Calculated properties

Formula, Space group, Theory, Mass density [g/cm^3], E_compound − E_competing phases [meV per atom], Atomization energy per atom [eV atom⁻¹]
AgRuF6, R-3, r²SCAN, 5.24, 22, 3.63